First-principles data

Crystal  Space group  Method  Bulk modulus [GPa]
Hf2 Ni6 Pt1  C2/m  r2SCAN  212
Ag1 Gd1 Se2  R-3m  r2SCAN  60
η-Ti4Zn2N  -  r2SCAN+rVV10  159
Ga15 Ni1 Si8 Te8  C2  r2SCAN+rVV10  59
Co1 P3 Si3  P21  r2SCAN+rVV10  130
S1 Te1 Zn2  Cm  r2SCAN  61
K2CdSnO4  C2  r2SCAN+rVV10  43
Hf1 Mg5 Pt6  Cmmm  r2SCAN  143
MgCd3Se4  P-43m  r2SCAN+rVV10  53
Ga1 N4 Ti8  I4/m  r2SCAN  181
Sb2 Sc5  C2/c  r2SCAN+rVV10  69
Zr54Os17  Immm  r2SCAN  135
As1 Ho5 Te5  C2/m  r2SCAN+rVV10  59
Co1 Fe1 Pt2  P4/mmm  r2SCAN  224
Ge7 Sn24 Te32 V1  R3m  r2SCAN+rVV10  38
MgV4O10  P-1  r2SCAN+U  106
Rb7Na4Ce4CuF24  P1  r2SCAN+U  34
Zr4NbNi4P4  I4/m  r2SCAN  187
Ag1 Mg15 O48 Si16  Cmm2  r2SCAN  221
La1 Mo1 O4  C2/c  r2SCAN+U  131
Bi2 Fe1 Zr6  P-62m  LDA  121
Pd1 Se16 W7  P1  r2SCAN+rVV10  47
Ba3Zr2S7  I4/mmm  r2SCAN  65
K2ThO3  C2/c  r2SCAN  62
Au3 Fe1 In20 Se32  C2  r2SCAN+rVV10  32
Ag2 Mg1 S4 Si1  I-42m  r2SCAN+rVV10  67
rock salt yttrium bismuthide  -  r2SCAN  58
Ag2HgGeSe2S2  C2  r2SCAN  48
Ge6 Mn6 Tb1  P6/mmm  r2SCAN  133
Ba3 O6 Ti2  I4/mmm  PBEsol  108
Se2 Tl1 Y1  R-3m  r2SCAN+rVV10  46
Ni1 Sc1 Si1  Pnma  r2SCAN  142